A Cr_La center in hexagonal La2O3 (P-3m1) (charge -2, spin 5/2, about C1 symmetry, nucleus: Cr with 2 O at 2.03 Å, part of the defect and with the most spin) was studied in PBEsol on HSE06 geometries (remark: not checked against measurements; this charge is never the stable one; the ground state is unsure), where its ⁵³Cr quadrupolar coupling constant CQ equals 28.8 MHz.